Simulation summary

Formula, Space group, System, Method, Remark, Antisite pair formation energy (nearby sites) [eV]
trigonal MgGeTeO6, "P-31c, No. 163", "Ge–Te antisite pair, charge: 0", r²SCAN, -, 1.37
monoclinic VMoO5, "Cm, No. 8", "Mo–V antisite pair, charge: 0", r2SCAN+U, -, -0.04
NbCrP, Pnma, "Cr and Nb on each other's sites, charge: 0", r²SCAN, -, 1.75
monoclinic Bi2(SeO3)3, "P2_1/c, No. 14", "O–Se antisite pair, charge: 0", r²SCAN, "ends as another defect, in which an exchanged atom lies far from the site that it was given", 5.88
tetragonal PbSe2, "I4/mcm, No. 140", "Pb–Se antisite pair, charge: 0", r2SCAN+rVV10, -, 2.08
hexagonal WMo3Se8, "P-6m2, No. 187", "Mo–W antisite pair, charge: 0", r2SCAN+rVV10, -, -0.03
hexagonal LaPd5, "P6/mmm, No. 191", "La–Pd antisite pair, charge: 0", r²SCAN, -, 2.66
triclinic BiZn2VO6, "P-1, No. 2", "Bi–Zn antisite pair, charge: 0", r²SCAN, -, 1.51
LiCaNiF6, P-31c, "Ca and Li on each other's sites, charge: 0", r2SCAN+U, -, 1.67
Cr2NiB2, Immm, "Cr and Ni on each other's sites, charge: 0", r²SCAN, -, 2.40
orthorhombic RuSb, "Pnma, No. 62", "Ru–Sb antisite pair, charge: 0", r²SCAN, -, 2.63
PrV2Al20, Fd-3m, "Al and Pr on each other's sites, charge: 0", r²SCAN, -, 1.35
hexagonal PrAgSn, "P6_3mc, No. 186", "Ag–Sn antisite pair, charge: 0", r²SCAN, -, 1.74
monoclinic SbAsO4, "P2_1/m, No. 11", "As–Sb antisite pair, charge: 0", r2SCAN+rVV10, -, 1.65
hexagonal InHf3N2, "P6_3/mmc, No. 194", "Hf–In antisite pair, charge: 0", r²SCAN, -, 2.90
monoclinic Ti2V2C3, "C2/m, No. 12", "Ti–V antisite pair, charge: 0", r²SCAN, -, 0.39
cubic Dy4PdGa12, "Im-3m, No. 229", "Ga–Pd antisite pair, charge: 0", r²SCAN, -, 1.45
InSb2Te4, R-3m, "In and Sb on each other's sites, charge: 0", r2SCAN+rVV10, -, -0.04
monoclinic In3AlN4, "Cm, No. 8", "Al–In antisite pair, charge: 0", r²SCAN, -, -0.70
B2 NiAl, -, "Al–Ni antisite pair, charge: 0", r²SCAN, -, 2.38
hexagonal GdCuO2, "P6_3/mmc, No. 194", "Cu–Gd antisite pair, charge: 0", r²SCAN, "ends as another defect, in which an exchanged atom lies far from the site that it was given", 2.84
tetragonal In2SbAs, "P-4m2, No. 115", "As–Sb antisite pair, charge: 0", r2SCAN+rVV10, -, -0.14
hexagonal FeGe, -, "Fe–Ge antisite pair, charge: 0", r²SCAN, -, 2.88
trigonal SiC, "P3m1, No. 156", "C–Si antisite pair, charge: 0", r²SCAN, -, 5.92
Sm3Ir2Si2, Cmcm, "Ir and Si on each other's sites, charge: 0", r²SCAN, -, 1.39
HgTe, F-43m, "Hg and Te on each other's sites, charge: 0", r2SCAN+rVV10, -, 2.82
monoclinic Zn2TeSe, "Cm, No. 8", "Te–Zn antisite pair, charge: 0", r2SCAN+rVV10, -, 4.72
orthorhombic Sc3RuC4, "Immm, No. 71", "Ru–Sc antisite pair, charge: 0", r²SCAN, -, 2.77
hexagonal Y3Mg3PdGa2, "P-62m, No. 189", "Ga–Pd antisite pair, charge: 0", r²SCAN, -, 0.48
orthorhombic Ti3C2N, "Immm, No. 71", "C–N antisite pair, charge: 0", r²SCAN, -, 0.06
Sr3Ga3SbSi2O14, P321, "Ga and Si on each other's sites, charge: 0", r²SCAN, -, 1.15
hexagonal ZrPtGa, "P-62c, No. 190", "Ga–Pt antisite pair, charge: 0", r²SCAN, -, 1.19